Calculated properties

PW6B95-D3(BJ)//ωB97X-D3(BJ) gives the precursor complex in the gas-phase ligand metathesis of MoCl5 with SiH3N(CH3)2 yielding Mo(N(CH3)2)Cl4 and SiH3Cl (spin multiplicity 2) (remark: not checked against measurements) an enthalpy at 298 K relative to the separated reactants of -71.5 kJ/mol.
r2SCAN-D4//ωB97X-D3(BJ) predicts that the post-reaction complex of the ligand exchange TaI5 + Al(CH3)3 → Ta(CH3)I4 + Al(CH3)2I in the gas phase (multiplicity: singlet) (remark: not checked against measurements) has an enthalpy at 298 K relative to the separated reactants of -82.4 kJ/mol.
ωB97M-V//ωB97X-D3(BJ) predicts that the reactant complex of the gas-phase ligand exchange RhCl(PF3)2 + SiH2Cl2 → RhH(PF3)2 + SiHCl3 (singlet) (remark: not checked against measurements) has an enthalpy at 298 K relative to the separated reactants of -82.8 kJ/mol.
PBE0-D3(BJ)//ωB97X-D3(BJ) (ωB97X-V for some structures) predicts that the reactant-side complex (gas-phase oxidative addition, Ni(PF3)3 + HI → NiHI(PF3)3) (multiplicity: singlet) (remark: not checked against measurements) has an enthalpy at 298 K relative to the separated reactants of -62.8 kJ/mol.
PW6B95-D3(BJ)//ωB97X-D3(BJ) gives the pre-reaction complex of the gas-phase ligand exchange HfCl4 + SiH(CH3)3 → HfHCl3 + SiCl(CH3)3 (multiplicity: singlet) (remark: not checked against measurements) an enthalpy at 298 K relative to the separated reactants of -33.2 kJ/mol.
r2SCAN-D4//ωB97X-D3(BJ) predicts that the product complex of the gas-phase abstraction Pt(CH3)2(cod) + OH → Pt(CH2)(CH3)(cod) + H2O (doublet; cod: 1,5-cyclooctadiene) (remark: not checked against measurements) has an enthalpy at 298 K relative to the separated reactants of -119.7 kJ/mol.
PW6B95-D3(BJ)//ωB97X-D3(BJ) (ωB97X-V for some structures) gives the reactant complex of the gas-phase oxidative addition MoCp(CO)(NO) + SiH2Cl2 → Mo(SiH2Cl)CpCl(CO)(NO) (multiplicity: singlet) (remark: not checked against measurements) an enthalpy at 298 K relative to the separated reactants of -172.2 kJ/mol.
ωB97M-V//ωB97X-D3(BJ) predicts that an intermediate structure along the reaction coordinate for gas-phase NH3 addition to MoO2Cl2 yielding Mo(NH2O)(OH)Cl2 (singlet, whose only reacting bonds are the old H-N and the new N-O) (remark: not checked against measurements) has an enthalpy at 298 K relative to the separated reactants of 228.0 kJ/mol.
r2SCAN-D4//ωB97X-D3(BJ) predicts that the reactant complex of the gas-phase abstraction Ir(MeCp)(chd) + NH2 → Ir(cyclo[C(CH2)CHCHCHCH])(chd) + NH3 (doublet; chd: 1,3-cyclohexadiene) (remark: not checked against measurements) has an enthalpy at 298 K relative to the separated reactants of -9.5 kJ/mol.
PBE0-D3(BJ)//ωB97X-D3(BJ) gives the pre-reaction complex of the gas-phase ligand exchange RhH(CO)4 + AlCl3 → RhCl(CO)4 + AlHCl2 (multiplicity: singlet) (remark: not checked against measurements) an enthalpy at 298 K relative to the separated reactants of -60.1 kJ/mol.
PBE0-D3(BJ)//ωB97X-D3(BJ) gives the reactant complex of the gas-phase oxidative addition MoCp2 + Si2H6 → Mo(SiH3)2Cp2 (triplet state) (remark: not checked against measurements) an enthalpy at 298 K relative to the separated reactants of -14.7 kJ/mol.
PBE0-D3(BJ)//ωB97X-D3(BJ) (ωB97X-V for some structures) gives an intermediate of the gas-phase oxidative addition MoCp(CO)(NO) + CH4 → MoH(CH3)Cp(CO)(NO) (singlet, both breaking and forming bonds present) (remark: not checked against measurements) an enthalpy at 298 K relative to the separated reactants of -48.9 kJ/mol.